Simulation summary

monoclinic HfO$_2$ (P2$_1$/c), Rh interstitial, charge 0, spin 1/2, about C1 symmetry, nucleus: O with 3 Hf at 2.10 to 2.14 Å and 1 Rh at 2.22 Å, 2.22 Å from the atom with the most spin | HSE06 hybrid DFT (remark: this charge is never the stable one; the sign means little, as η is near 1) | quadrupole coupling eQVzz/h of ¹⁷O: 2.50 MHz | field-gradient asymmetry η: 0.90